Crystal  Space group  Case  Theory  Remark  Result
argutite (germanium oxide)  -  Tc_Ge, N↑ − N↓ equivalent to 1 μB at q = +2 and 2 μB at q = +1  DD-r2SCAN  such values missed their lab check  vertical emission energy for radiative electron capture at charge state +2 3.30 eV; vertical optical transition energy for electron ionization at q = +1 4.97 eV; Franck-Condon photoionization energy for hole release from charge +2 1.70 eV
zirconium disilicide  #63  K impurity, chemical-potential range limited by precipitation of the pure elements or by vacancies forming spontaneously, without other compounds as competing phases  optB86b-vdW on r2SCAN geometries  the same calculation in r2SCAN missed its lab check  equilibrium activation energy Q for diffusion via Si vacancies in the Zr-rich limit, measured from its lowest-energy site 0.74 eV; activation energy for Si-vacancy-mediated diffusion at equilibrium under Si-rich conditions, referenced to the most stable site 3.03 eV
a-InGaZnO₄ with 6.9 surface OH sites per nm²  -  band of the O-H stretch of hydrogen-bonded OH bonded to Ga (one mode per cell) at the reacting site after the step O-H* + O-AlMe2* → (O)2AlMe* + CH4 (earlier: AlMe3 monomer binds at O-H and loses Me as CH4), 1.2 nm² supercell  GGA-PBEsol  not checked against measurements; one small patch, and a learned potential made the glass; another conformer than in r2SCAN+rVV10; the product may have lower forms; rough, from few k-points  IIR per cell (in-plane, x + y) 510 km/mol
the reaction Al(N(CH3)2)3* → Al(N(CH3)2)2* + N(CH3)2* on Al/Ni-terminated NiAl(110) precovered with 3.0 (Cp) per nm²  -  1.64 nm² cell  RPBE//rev-vdW-DF2  the layer rearranges into a higher form than its reference, and a lower one may exist; the reactant is unbound in this method, so this means little  reaction barrier measured from the adsorbed reactant 1.84 eV
copper  #225  random distribution of Mo on the Cu sublattice, concentration of 2.9 per 100 lattice sites, magnetic moments initialized parallel, no lattice vibrations, isotropic average, spin-up and spin-down channels conducting in parallel  r2SCAN + Kubo-Greenwood on PBEsol geometries  over 15% unsure, as the sampled cells differ; spin mixing could raise it; this functional tends to overestimate metals' moments; relaxed without spin  residual (zero-temperature) resistivity 40.4 μΩ·cm; residual electrical resistivity normalized by defect concentration 14 μΩ cm per % of sites
Fe-for-Ti substitution complexed with V_O at a tetragonal BaTiO₃ 180° DW (wall plane (100))  -  biaxially clamped to SrTiO₃ along a and b, one defect of charge +1 per 65 Å² of wall, on sites (0.5, 0.5, 0.5) and (0.5, 0, 0.5) of the nonpolar prototype cell, wall translated as a flat plane  r2SCAN+rVV10  not checked against measurements; sensitive to the k-mesh  pristine-wall migration barrier for the same area of wall 0.296 eV
tantalum mononitride  #187  WC-type crystal, [0001] shear loading on (112̄0), cell otherwise free to relax  GGA-PBEsol  the same calculation in r2SCAN missed its lab check; in r2SCAN an instability sets in before the peak  theoretical shear strength at the first true-stress peak 36.7 GPa
amorphous In-Ga oxide (In:Ga = 1:2)  -  O atom (bonded to 1 In and 2 Ga; 3.69 Å from the defect) at an O vacancy holding one H (charge -1; as H on metal; the missing O was bonded to 1 In and 3 Ga; nearest metals Ga at 1.4 Å, Ga at 2.0 Å, Ga at 2.3 Å, In at 3.1 Å and Ga at 3.3 Å)  LAK on r2SCAN geometries  such values missed their lab check; a learned potential made the glass; metals trap two of the electrons, and in HSE06 such forms are almost never as stable as charge +1  ¹⁷O quadrupole coupling C_Q (eQV_zz/h) 4.67 MHz